## Rb2KLuBr6 (P2_1/c, #14)
r2SCAN+rVV10 results
volume per atom: 34.3 A^3/atom